compound, symmetry, system, experiment, functional, CBM effective mass [m0]
MgHgS2, P-4m2, -1% biaxial strain in the (001) plane, -, DFT-PBE, 0.15
tetragonal Al2 Ga1 P3, I-4m2, uniaxial strain ε = +0.8% along [001], -, r2SCAN+D3(BJ), 0.34
tetragonal ordered Cd0.75Hg0.25S, P-4m2, -, -, r2SCAN+D3(BJ), 0.12
zinc-blende CdS, F-43m, -, CdS (P63mc): electron mass 0.2 m_e (at Γ), DFT-PBEsol, 0.11